Computed values

Calculations on the reaction Ir(hfac)(CO)2(g) + 1/4 CH3OH(g) → Ir(s) + Hhfac(g) + 9/4 CO(g) (Hhfac: hexafluoroacetylacetone (enol), hfac: hexafluoroacetylacetonate) with ωB97M(2) with measured sublimation enthalpies (remark: the same calculation in ωB97M-V missed its lab check) yield a reaction enthalpy at 298 K of 1.49 eV.
With CCSD(T) with measured sublimation enthalpies, we obtain for W(CH3)6 (g) + 3 CH3CH2OH (g) = W (s) + 3 CH3CHO (g) + 6 CH4 (g) a reaction enthalpy at 298 K of -5.17 eV.
With ωB97M(2) with measured sublimation enthalpies, we obtain for the reaction NiCp(NO)(g) + 11 O3(g) → Ni(s) + 5 CO2(g) + 3/2 H2(g) + NO(g) + 11 O2(g) + H2O(g) (remark: the same calculation in ωB97M-V missed its lab check) a reaction enthalpy at 298 K of -43.02 eV.
Calculations on the reaction Co(Me-amd)2(g) + 2 HCHO(g) → Co(s) + 2 C2H2(g) + 4 HCN(g) + 2 CO(g) + 7 H2(g) (Me-amd: N,N'-dimethylacetamidinate) with ωB97M(2) with measured sublimation enthalpies (remark: the same calculation in ωB97M-V missed its lab check) yield a reaction enthalpy at 298 K of 9.11 eV.
Calculations on the reaction Ni(Me-amd)2(g) + Si2H6(g) → NiSi2(s) + 2 CH3NC(CH3)NCH2(g) + 4 H2(g) (Me-amd: N,N'-dimethylacetamidinate) with ωB97M(2) with measured sublimation enthalpies and rev-vdW-DF2's formation energy of the solid (remark: the same calculation in ωB97M-V missed its lab check) yield a reaction enthalpy at 298 K of 0.67 eV.
With ωB97M(2) with measured sublimation enthalpies and rev-vdW-DF2's formation energy of the solid, we obtain for the reaction Co(iPr-amd)2(g) + Si2Cl6(g) → CoSi2(s) + 6 C2H4(g) + 4 HCN(g) + 6 HCl(g) (iPr-amd: N,N'-diisopropylacetamidinate) (remark: the same calculation in ωB97M-V missed its lab check) a reaction enthalpy at 298 K of 13.32 eV.
With CCSD(T) with measured sublimation enthalpies and rev-vdW-DF2's formation energy of the solid, we obtain for the reaction Ti(CH3)2Cp2(g) + SiH3N(CH3)2(g) → TiSi(s) + 16/7 CpH(g) + HN(CH3)2(g) + H2(g) + 4/7 CH4(g) a reaction enthalpy at 298 K of 0.85 eV.
Calculations on the reaction 5 Mo(N(CH3)2)4(g) + 3 SiH4(g) → Mo5Si3(s) + 16 HN(CH3)2(g) + 4 CH3NCH2(g) with ωB97M-V with measured sublimation enthalpies and rev-vdW-DF2's formation energy of the solid (remark: this method missed its lab check) yield a reaction enthalpy at 298 K of -11.42 eV.
Calculations on the reaction Cu(hfac)2(g) + H2(g) → Cu(s) + 2 Hhfac(g) (Hhfac: hexafluoroacetylacetone (enol), hfac: hexafluoroacetylacetonate) with ωB97M(2) with measured sublimation enthalpies (remark: the same calculation in ωB97M-V missed its lab check) yield a reaction enthalpy at 298 K of -0.76 eV.